Simulation summary

1. Lu3HfV4O12 (Pm): r2SCAN computed energy gap 0.00 eV
2. bismuth thorium oxide BiTh₂O₂ (I4/mmm): r2SCAN K0 119 GPa
3. LaBiAl2O6 (R3): r2SCAN density ρ 7.56 g/cm3, formation energy ΔEcp relative to the most competing phases 33 meV atom⁻¹, cohesive energy 5.97 eV atom⁻¹
4. Al₂Ge₂O₁₀Te (P4₂/mnm): r2SCAN+rVV10 density ρ 5.72 g/cm3, cohesive energy 5.32 eV atom⁻¹
5. manganese hafnium oxide MnHfO₃ (R3c), gap: HSE06, wavelength: 589, thickness: 500: r2SCAN+U with independent particles and HSE06's gap variation of the optical absorption onset with polarisation 0.23 eV, α at λ = 589 nm 0.00 per μm, photovoltaic efficiency limit for an absorber thickness of 500 nm 0.0 %, high-frequency dielectric constant ε∞ in the independent-particle approximation 4.10, Abbe no. 36.7
6. LiCuSi2B12 (Pc): r2SCAN K0 180 GPa
7. Ag7Zn16In2Al7Te32 (Cm), no spin: HSEsol computed energy gap 1.35 eV
8. hafnium mercury nitride Hf₅Hg₃N₃ (P3m1), (0001) surface: r2SCAN (remark: on the first side of (0001), next to Hg) dissociative adsorption barrier of gas-phase H₂ (r2SCAN) 1.14 eV, ETS(H₂ dissociation, r²SCAN) 1.14 eV, r2SCAN dissociative adsorption energy of H₂ (adjacent fragments) 0.49 eV
9. yttrium nickel boride Y₂NiB₁₀ (Pbam): r2SCAN density ρ 4.52 g/cm3, formation energy ΔEcp relative to the most competing phases -25 meV atom⁻¹, cohesive energy 6.33 eV atom⁻¹, density of states at the Fermi level 0.16 per eV per atom
10. Sc₃Se₂Si (C2/c): r2SCAN+rVV10 shear modulus 59 GPa, elastic modulus (E) 144 GPa
11. MnSi₂ (manganese disilicide) (P4/mmm), (001) surface: r2SCAN WF 4.97 eV
12. lanthanum rhodium telluride La₅RhTe₄ (P-42m): r2SCAN+rVV10 E_form -1.59 eV atom⁻¹
13. Bi₄O₁₅TeW₂ (P1): r2SCAN+U magnetic moment 0.00 μ_B/atom
14. Cu₂Au₃ intermetallic (P4₁32): r2SCAN cell volume per atom 15.2 A^3/atom
15. PtTe (R-3m): r2SCAN+rVV10 shear modulus 29 GPa, elastic modulus (E) 76 GPa
16. CsHf₆N₁₂RbSc₄ (Pmma): r2SCAN magnetic moment 0.00 μ_B/atom
17. bismuth tin niobium sulfide BiSnNb₂S₄ (P-3m1), treated as non-magnetic: r2SCAN+rVV10 E_form -0.95 eV atom⁻¹
18. TaW₄Pt₇ intermetallic (C2): r2SCAN magnetic moment 0.00 μ_B/atom
19. Mg2GaSbO6 (R3): HSE06 E_form -2.16 eV atom⁻¹
20. AsCsIrPtSi (Imm2): PBEsol E_form -0.48 eV atom⁻¹
21. zirconium titanium carbide ZrTi₂C₂ (R-3m): r2SCAN E_form -0.80 eV atom⁻¹
22. hafnium germanide Hf₅Ge₃ (P6₃/mcm), point defect Heᵢ: r2SCAN net cell magnetic moment change ΔM for one added He atom 0.00 μ_B
23. GeSiTa (P3₂12): r2SCAN shear modulus 137 GPa, elastic modulus (E) 327 GPa
24. Mg14FeCrO16 (Pmmm): r2SCAN+U magnetic moment 0.00 μ_B/atom